Simulation summary

We ran PET-OMat-S (machine-learned potential) on SnGe<sub>3</sub>C<sub>4</sub> in Cm, #8 and found that its ΔE<sub>mix</sub> vs. Cmmm GeC and Cmmm SnC is 30.16 meV atom⁻¹.